First-principles data

With LC-ωPBE-D3(BJ)/SMD//B3LYP-D4, we obtain for the aqueous cleavage of the Ge-Si bond of GeH2-Si on an edge of a ten-atom cage cut from silicon and capped with H, as on a (100) face, with Si elsewhere (a cluster model of SiGe) by HF2⁻ (3 further explicit waters, etchant at 1 mol/L, direct path with no adduct) (remark: this method missed its lab check) a Gibbs energy of the reactant complex relative to the separated reactants (25 °C) of 26.6 kJ/mol, a Gibbs energy of the transition state relative to the separated reactants (Ge-F forms, Ge-Si breaks and H transfer, 25 °C) of 172.7 kJ/mol and a Gibbs energy of the product complex relative to the separated reactants (25 °C) of 53.4 kJ/mol. With LDA, we obtain for a bilayer of WSiGeN4 (N-Si-N-W-N-Ge-N from the bottom) in AbBcBbA CaAbAaC stacking (sites lettered from the bottom, anions in capitals) (remark: not checked against measurements) an energy relative to AbBcBbA BcCaCcB stacking of -6.61 meV per unit cell, an interlayer spacing between the facing atomic planes of 2.893 Å, an electrostatic potential step (vacuum above minus below) of -1146.9 mV, an interlayer shear mode of rigid layers of 15.5 cm-1 and an interlayer breathing mode of rigid layers of 22.8 cm-1. Calculations on CoH(PF3)4* dissociation to CoH(PF3)3* + PF3* on Si-precovered CoSi(100) (Co/Si termination, 15.4 Si adatoms nm⁻²) (1.56 nm² cell) with r²SCAN+rVV10//rev-vdW-DF2 (remark: this method puts whole depositions too far uphill; the layer is metastable; the slab's lower magnetic state isn't used) yield a reaction energy (each species adsorbed separately) of -0.43 eV. With r²SCAN on r²SCAN+rVV10 geometries, we obtain for the reaction Si-O + HBr → Si-Br + H-O of one molecule with one Si-O bond in bond-switch-generated a-SiO2 of normal density (at one 1.6 Å bond picked as typical, with the attacked Si bonded to 4 O, and the leaving O to 2 Si at an angle of 155° to the bond) (remark: barely checked against measurements; the glass is a bond-switching model; probably about 0.2 eV too low, to judge by coupled cluster on molecules; the attacked bond doesn't fully break) a transition-state energy (relative to the free gas and the empty glass) of 2.21 eV and an activation barrier (from the molecule's lowest state beside the bond) of 1.42 eV. Calculations on the removal of one surface atom as SiBr2(g) on Si0.5Ge0.5(100) p(2×2) buckled-dimer surface with 8.2 Br atoms nm⁻² adsorbed on the initially clean surface (1.23 nm² cell) with HSE06//r²SCAN+rVV10 (remark: not checked against measurements; a rebuilt layer, which a real surface needn't reach; an upper bound; one random arrangement of the alloy) yield a removal energy (at the easiest site found, with any ligands taken from the surface) of 2.43 eV. Calculations on Nd-doped monoclinic ZrO2 (P21/c) with Nd on 6.25% of cation sites and charge-compensating vacancies on 1.56% of O sites (clamped to the polar phase's (111) plane at +2% biaxial strain, in its own lowest orientation, one quasi-random Zr30Nd2O63 cell) with LDA (remark: not checked against measurements) yield a mean static permittivity (at fixed strain) of 21.1, a static permittivity normal to the film (at fixed strain, with its long axis at about 55° to the film's normal, its twofold axis at about 55° to the film's normal and the normal within its obtuse angle) of 21.3, a mean optical permittivity of 5.41, a lowest principal static permittivity (at fixed strain) of 18.4, a middle principal static permittivity (at fixed strain) of 21.7 and a highest principal static permittivity (at fixed strain) of 23.3. With HSE06 on r²SCAN geometries, we obtain for a Ga atom (bonded to 4 O; 3.49 Å from the defect) at interstitial H (charge -1; as a hydroxyl; nearest metals Ga at 2.5 Å, Ga at 2.6 Å, In at 2.6 Å, Ga at 2.8 Å and In at 2.8 Å) in amorphous ternary oxide containing indium and gallium in a mole ratio of 1 to 2 (remark: such values missed their lab check; a learned potential made the glass; metals trap two of the electrons, and in HSE06 such forms are almost never as stable as charge +1; includes a lasting rearrangement of the glass) a quadrupole coupling C_Q of ⁷¹Ga of 25.0 MHz. With rev-vdW-DF2, we obtain for the decomposition of SiH3CH3* to SiH2CH3* + H* over silicon-terminated tetragonal MoSi2(112) with preadsorbed iodine (5.6 atoms/nm²) (1.24 nm² cell) (remark: this method missed its lab check on clean surfaces' barriers; the barrier may be far too high, as the path may not begin at the reactant's lowest pose; the surface itself rearranges; the layer rearranges into a higher form than its reference, and a lower one may exist; the search may have missed a lower arrangement of the layer) an energy of the transition state relative to the gas-phase reactant of 0.76 eV. With r2SCAN, we obtain for a Ga atom (bonded to 4 O; 3.15 Å from the defect) at an O vacancy (charge +2; the missing O was bonded to 2 In and 1 Ga; nearest metals In at 2.1 Å, In at 2.7 Å, Ga at 3.0 Å, Ga at 3.0 Å and Ga at 3.2 Å) in amorphous ternary oxide containing indium and gallium in a mole ratio of 1 to 1 (remark: not checked against measurements; a learned potential made the glass; includes a lasting rearrangement of the glass; without the cell's charged background, about 0.2 eV higher per unit of positive charge; with the core hole its sign may differ) an initial-state Ga 1s binding-energy shift (relative to its element's mean in the defect-free film) of -0.02 eV and an initial-state Ga 1s binding-energy shift (relative to the same atom without the defect) of -0.03 eV. With r²SCAN+rVV10, we obtain for the reaction CCTBA → CO* + C11H10Co2O5* (dissociative adsorption) on adsorbate-free TiN(100) (1.16 nm² cell) a zero-point correction to the activation barrier (from the adsorbed state) of -0.05 eV, a zero-point correction to the transition-state energy (relative to the separated reactants) of -0.09 eV and a zero-point correction to the reaction energy (from the separated reactants to the product) of -0.04 eV. With r2SCAN, we obtain for an O atom (bonded to 1 In and 3 Zn; 3.24 Å from the defect) at interstitial H (charge +1; as a hydroxyl; nearest metals Zn at 2.3 Å, Zn at 2.4 Å, Zn at 2.5 Å, Zn at 2.5 Å and Zn at 2.8 Å) in amorphous In-Zn oxide (In:Zn = 1:5) (remark: not checked against measurements; a learned potential made the glass; without the cell's charged background, about 0.2 eV higher per unit of positive charge; with the core hole its sign may differ) an initial-state O 1s binding-energy shift (relative to its element's mean in the defect-free film) of 0.11 eV and an initial-state O 1s binding-energy shift (relative to the same atom without the defect) of 0.06 eV. With RPBE//r²SCAN+rVV10, we obtain for the etch step (*N)2(*NH)SiF + HF(g) + NH3(g) → (*N)2SiF2 + *NH2 + NH3(g) (HF breaking the Si-N back bond (to *NH), with NH3 as the proton's relay) on amorphous Si3N4 with 4.3 NH2 and 4.3 NH per nm² (at the Si that starts bonded to F at 1.61, N at 1.70, N at 1.78 and N at 1.82 Å, whose 1.70 Å bond breaks, 1.16 nm² cell) (remark: not checked against measurements; a proton is already shared or passed in the adsorbed state; one patch of a glass that a learned potential made; one site of one small amorphous model; the surface is metastable, as it has a lower form) a co-adsorption energy of both molecules before reaction (negative if bound) of -0.85 eV. Calculations on the aqueous cleavage of the Si-O bond of Si(OH)2F-OSi(OH)3 (a cluster model of SiO2) by HF (4 further explicit waters, etchant at 1 mol/L, associative path) with r²SCAN-D4/SMD//B3LYP-D4 (remark: this method missed its lab check) yield a Gibbs energy barrier at 25 °C (largest rise from the reactants or any minimum reached first) of 34.4 kJ/mol and a log10 of the Eyring rate per bond in s⁻¹ (25 °C, 1 mol/L of etchant) of 6.8. Calculations on gaseous Ta(O)H2 (name: dihydridooxotantalum) with G0W0@ωB97X-D3(BJ)//ωB97X-D3(BJ) (remark: not checked against measurements) yield a binding energy of occupied level 1 (counted from the highest, with levels of like energy grouped) of 8.4 eV, a binding energy of occupied level 2 (counted from the highest, with levels of like energy grouped) of 11.2 eV, a binding energy of occupied level 3 (counted from the highest, with levels of like energy grouped) of 12.3 eV, a binding energy of occupied level 4 (counted from the highest, with levels of like energy grouped) of 12.4 eV, a binding energy of occupied level 5 (counted from the highest, with levels of like energy grouped) of 12.7 eV and a binding energy of occupied level 6 (counted from the highest, with levels of like energy grouped) of 12.8 eV. Calculations on the (Te_As–C_As) defect complex in CuAu-I ordered InGaAs2 in P-4m2, tetragonal (In and Ga in alternate (001) planes (the real alloy is mostly random), charge 0, atom: Ga with 1 C at 2.00 Å, 2 As at 2.51 Å and 1 Te at 2.85 Å, 2.0 Å from the defect) with PBEsol ΔSCF on r²SCAN geometries (remark: such values missed their lab check, which had only other elements; one k-point can split like atoms by about 0.3 eV) yield a core-level Ga 2p binding-energy shift (relative to the perfect crystal) of 0.07 eV. Calculations on ZrO2:(Y,V) in the polar Pca2₁ phase, on 6.25% and 6.25% of cation sites respectively (stress-free, one quasi-random Zr28Y2V2O64 cell, single domain, axis 1 the long one and 3 along the polarization as counted from fluorite) with r²SCAN+rVV10 (remark: not checked against measurements; uncertain, as one strain is very soft; functionals disagree widely) yield a piezoelectric constant d33 of -5.2 pm/V. With PBEsol + harmonic transition-state theory on rescaled r²SCAN geometries and vibrations, we obtain for B diffusing interstitially in NbAl3 in I4/mmm, tetragonal (in the fastest direction, nearly isotropic, under 1 bar each of B2H6 and H2, as if the solution stayed dilute and no compound formed) (remark: not checked against measurements) a log10 of the permeability in atoms/(m s) (100 °C) of -21.4, a log10 of the permeability in atoms/(m s) (400 °C) of 0.5 and a log10 of the permeability in atoms/(m s) (800 °C) of 10.8. With r²SCAN+rVV10, we obtain for a lone Sn adatom at a step of Pt(100) whose edge runs along a close-packed row (remark: the program warned about an electronic state) a distance to the nearest Pt atom (at the step's foot) of 2.70 Å, a Bader charge (at the step's foot) of 0.86 e and a magnitude of its Hirshfeld spin moment (at the step's foot) of 0.00 μB. Calculations on Mn_i in GaAl7N8 in Cm, monoclinic (an ordered alloy) with HSE06 yield a distance from the Mn atom to its nearest neighbour, N (charge -2) of 1.87 Å. With HSE06 on r²SCAN geometries, we obtain for an H atom (neighbours Ga at 1.56 Å (which has 2 O); nearest O at 2.44 and 2.53 Å) at an O vacancy holding two H (charge 0; as two H on metals; the missing O was bonded to 1 In, 1 Ga and 2 Zn; nearest metals Ga at 1.6 Å, Zn at 1.9 Å, In at 2.5 Å, Zn at 2.7 Å and Zn at 3.4 Å) in amorphous In-Ga-Zn oxide (In:Ga:Zn = 4:2:3) (remark: such values missed their lab check, which had only other elements; a learned potential made the glass) a quadrupole coupling C_Q of ²H of 0.079 MHz and a field-gradient asymmetry η of 0.09. Calculations on the recoil ejection of GaCl from the surface of GaN(0001), with three Cl for every four top Ga atoms (kick along the outward normal to the group GaCl as a whole with ligands that it shared with its neighbours, which has 3 Ga-N, 1 Ga-Cl and 1 Cl-Ga bonds to the surface and whose Ga lies 2.12 Å below the highest atom, 1.05 nm² cell at 0 K, one trajectory after a recoil of 8.724 eV, the departing fragment being the kicked atoms with any ligands that hung on them, less any that have broken away) with r²SCAN molecular dynamics (remark: may be off, as the trajectory didn't conserve energy well) yield a magnetic moment within the departing fragment's atomic spheres (at 201.44 fs) of 0.00 μB, a magnetic moment within the departing fragment's atomic spheres (at 274.42 fs) of 0.00 μB, a magnetic moment within the departing fragment's atomic spheres (at 395.12 fs) of 0.00 μB and a magnetic moment within the departing fragment's atomic spheres (at 456.87 fs) of 0.00 μB. With RPBE//rev-vdW-DF2, we obtain for ZrF3* dissociation to ZrF2* + F* on the (110) face of Al-terminated D0₂₃ (ZrAl3-type) ZrAl3 an activation barrier from the adsorbed reactant of 0.63 eV. With r²SCAN+rVV10, we obtain for the etch step (*Ge)(*GeH)2GeH + N2O(g) → (*GeH)2GeH-O-*Ge + N2(g) (N2O inserting O into the Ge-Ge back bond) on H/Ge(110) at a coverage of one H on every top-layer Ge atom (1.36 nm² cell) (remark: its k-points omit Γ, so the gap may be too wide) a calculated gap of the thin slab with its surface states (before the step) of 2.13 eV, a calculated gap of the thin slab with its surface states (at the transition state) of 0.54 eV and a calculated gap of the thin slab with its surface states (after the step, with any gaseous product gone) of 2.16 eV. Calculations on the saddle point for cleavage of the Hf-O bond of the Hf(OH)F2-OHf(OH)3 model cluster of HfO2 by H2O, in aqueous solution (3 further explicit waters, in pure water, hydrolysis; at this point: Hf-O breaks) with ωB97M-V/SMD//B3LYP-D4 yield a Hf-O Wiberg bond order (bond to the leaving group) of 0.06, an intrinsic atomic orbital charge on the central Hf of 1.85 e and an intrinsic atomic orbital charge on the leaving O of -0.84 e.